Computed values

Calculations on the (010) surface of SrRh2O4 in Pmmn with r²SCAN (remark: may be polar) yield a surface energy of 1.87 J/m².
Calculations on the (20-21) surface plane of hexagonal CrScC2 in P63/mmc with r²SCAN yield a surface energy of 2.19 J/m².
With r²SCAN, we obtain for the (100) surface plane of tetragonal CuCoZr4 in P4/mcc a surface energy of 1.60 J/m².
Calculations on the (0001) surface of Pd2AuTe6 in P-31m with r2SCAN+rVV10 yield a surface energy of 0.39 J/m².
Calculations on the (21-30) surface plane of hexagonal Fe3MnTa2 in P63/mmc with r²SCAN yield a surface energy of 2.90 J/m².
Calculations on the (001) surface plane of tetragonal Ac2Ca5 in I4/mmm with r²SCAN yield a surface energy of 0.48 J/m².
Calculations on the (001) surface plane of monoclinic Sc3AsTe3 in P21/m with r²SCAN yield a surface energy of 0.25 J/m².
Calculations on the (10-11) surface plane of rhombohedral Co17Zr2 in R-3m with r²SCAN yield a surface energy of 2.33 J/m².
With r²SCAN, we obtain for the (02-21) surface plane of rhombohedral TiMgBi2O6 in R3 (remark: perhaps lowered by a distortion) a surface energy of 0.92 J/m².
Calculations on the (012) surface plane of orthorhombic MgK2SiO4 in Pca21 with r²SCAN (remark: perhaps lowered by a distortion) yield a surface energy of 0.79 J/m².
With r²SCAN, we obtain for the (010) surface plane of triclinic Sn7Be8TiAs12P4 in P1 (remark: may be polar) a surface energy of 1.01 J/m².
Calculations on the (10-1) surface plane of triclinic AlBi15O24 in P1 with r²SCAN yield a surface energy of 0.22 J/m².
With r2SCAN+rVV10, we obtain for the (211) surface plane of cubic Rh3ZrB in Pm-3m a surface energy of 2.71 J/m².
Calculations on the (111) surface plane of tetragonal ZrHf2Ge2 in P4/mbm with r²SCAN yield a surface energy of 1.93 J/m².
With r²SCAN, we obtain for the (011) surface plane of orthorhombic CuAsTe in Pnma a surface energy of 0.35 J/m².
Calculations on the (310) surface plane of half-Heusler BiPdLa with r2SCAN+rVV10 yield a surface energy of 1.14 J/m².
With r2SCAN+rVV10, we obtain for the (001) surface of Y2Cu2Ag in P4/mbm a surface energy of 1.43 J/m².
Calculations on the (001) surface plane of tetragonal Nb3P in P42/n with r²SCAN yield a surface energy of 2.43 J/m².
With r²SCAN, we obtain for the (0001) surface plane of trigonal GeSiTe3 in P-31m a surface energy of 0.05 J/m².
Calculations on the (01-12) surface plane of rhombohedral Al2Ti5CN2 in R-3m with r²SCAN yield a surface energy of 1.88 J/m².
With r²SCAN, we obtain for the (021) surface plane of orthorhombic Fe2Y5Te2 in Cmcm a surface energy of 0.80 J/m².
Calculations on the (010) surface plane of orthorhombic Sn4RhBa in Cmcm with RPBE yield a surface energy of 0.28 J/m².
Calculations on the (111) surface of ZrNi4In in F-43m (no spin) with PBEsol yield a surface energy of 1.93 J/m².
With r²SCAN, we obtain for the (10-14) surface plane of rhombohedral Fe7Mo6 in R-3m a surface energy of 2.84 J/m².
With r²SCAN, we obtain for the (0001) surface plane of rhombohedral Ru4Co3 in R-3m a surface energy of 2.29 J/m².
Calculations on the (10-1) surface plane of monoclinic CrBaTeO6 in C2 with r²SCAN yield a surface energy of 0.62 J/m².
Calculations on the (112) surface plane of monoclinic LaSeS in P21/c with r²SCAN yield a surface energy of 0.59 J/m².
With r²SCAN, we obtain for the (331) surface plane of cubic RuV2Ge in F-43m a surface energy of 2.03 J/m².
Calculations on the (10-11) surface of BiSe2 in R-3m with r2SCAN+D4 yield a surface energy of 0.20 J/m².
Calculations on the (10-11) surface plane of stumpflite (PtSb) with r²SCAN yield a surface energy of 0.70 J/m².
Calculations on the (0001) surface of CsNdS2 in P63/mmc with r2SCAN+rVV10 yield a surface energy of 0.53 J/m².
With r2SCAN+rVV10, we obtain for the (11-2) surface plane of monoclinic PbAg2Se3 in Cc a surface energy of 0.37 J/m².